| Formula | Space group | Case | Theory | Remark | Result |
|---|---|---|---|---|---|
| HfVMn4 | F-43m | Ta substituting for Hf, 1 in 4 | GGA-PBEsol | - | near-Fermi-level density of states (DOS, window half-width ≈ 0.4 eV) 1.472 states/eV per atom; spin polarization P close to the Fermi level 3.57 % |
| orthorhombic ZnGeO3 | Ibam | - | r2SCAN meta-GGA | - | ΔE_f -1.73 eV per atom |
| MAX-phase Ta2GaC | - | Pb atom occupying a Ga lattice site, substituted fraction x = 1/8 | r2SCAN meta-GGA | - | near-Fermi-level density of states (DOS, window half-width ≈ 0.4 eV) 0.361 states/eV per atom |
| monoclinic V5Ru2(100) | C2/m | 4.6 Å thick film | HISS | - | near-Fermi-level density of states (DOS, window half-width ≈ 0.2 eV) 0.724 states/eV per atom |
| Ga2Al2As3Sb | Cmm2 | S substituting for As (site 1 of 2), 1 in 12 | TASK | - | calculated width of the largest electronic gap close to E_F 1.128 eV; calculated energy gap between occupied and unoccupied states 0.000 eV |
| trigonal Ga8Se3S5 | P3m1 | neutral Se vacancy (site 2 of 3), 48-atom cell, μ_i = μ_i(pure element) | r2SCAN+rVV10 | doubtful: it includes the strain energy of another functional's geometry | energy of formation 2.80 eV |
| cubic HfPdZn2(110) | F-43m | 4.4 Å thick film | r2SCAN meta-GGA | - | average nearest-neighbour interatomic distance 2.717 Å; extent of the slab's atomic coordinates along the surface normal 3.263 Å; shortest interatomic distance d_min 2.650 Å |
| orthorhombic V2RhPt3(110) | Pmm2 | 8.7 Å thick film | WC | - | work function 5.00 eV |
| LaTa2Si2C | P4/mmm | - | GGA-PBEsol | - | near-Fermi-level density of states (DOS, window half-width ≈ 0.4 eV) 0.525 states/eV per atom |
| Co3PdNi4 | Pmm2 | Au substituting for Co (next to 6 Co, 2 Ni and 4 Pd), 1 in 12 | r2SCAN meta-GGA | - | a-axis lattice constant 2.534 Å; cell length b 3.521 Å; c-axis lattice parameter 10.29 Å; average distance from the impurity site to the 12 nearest atoms 2.648 Å; relative change in mean atomic volume 2.251 % |
| tetragonal YPt3P | I4mm | - | HSE06 hybrid DFT | - | calculated band gap 0.00 eV |
| Al3As2Sb | P63mc | (10-10) surface, 3.6 Å film | MACE-MPA-0+D3(BJ) (machine-learned potential) | - | specific surface energy 0.71 J/m^2 |
| orthorhombic TaNb5Mo6(001) | Immm | 6.8 Å thick film | GGA-PBEsol | - | work function 4.67 eV |
| orthorhombic TaIrSi | Pnma | Zr atom occupying a Ta lattice site, substituted fraction x = 1/8 | GGA-PBEsol | - | ΔE_sub -0.94 eV |
| InGa7P8 | R3m | - | r2SCAN+D3(BJ)-ATM+SOC | - | calculated width of the largest electronic gap close to E_F 1.502 eV; calculated energy gap between occupied and unoccupied states 1.502 eV |
| Ru3NiAl6 | Amm2 | (010) surface, 6.5 Å film | GGA-PBEsol | - | work function 4.72 eV |